At the r2SCAN+U level, CsK2CrF6 in P21/c shows a fluorine 2p occupation number per atom of 5.7 and an occupied F 2p band centre relative to the VBM of -3.31 eV. At the DFT (r2SCAN) level, rhombohedral In6AsO12 in R-3 shows an indium 5s occupation number per atom of 0.5, an occupied In 5s band center relative to the Fermi level of -4.66 eV, an indium 5p occupation number per atom of 0.7, an occupied In 5p band center relative to the Fermi level of -2.96 eV, an arsenic 4s occupation number per atom of 0.7 and an occupied As 4s band center relative to the Fermi level of -8.87 eV.